{"formula": "Si(001)-(2×1) surface terminated with hydrogen except at the reaction site", "case": "band of the antisymmetric deformation of CH3 bonded to Ge (2 modes per cell) at the reacting site after the step SiH3CH3(g) → SiH3* + CH3* (at neighbouring atoms of two dimers in one row (bare Ge and bare Ge)), in-plane cell area of 2.4 nm²", "xc": "GGA-PBEsol", "remark": "not checked against measurements; the product may have lower forms", "absolute IR intensity A per cell (E-field perpendicular to the surface) [km/mol]": 1.6}
{"formula": "α-cristobalite SiO2(101) surface with 4.9 single silanol groups per nm²", "case": "band of the bend of CH bonded to two C and Hf (the highest in wavenumber of 5 such; 2 modes per cell) at the reacting site after the step O-H* + Hf(MeCp)2Me(OMe) → O-Hf(MeCp)2(OMe)* + CH4, in-plane cell area of 1.6 nm²", "xc": "r2SCAN+rVV10", "remark": "not checked against measurements; the product may have lower forms", "absolute IR intensity A per cell (E-field perpendicular to the surface) [km/mol]": 2.4}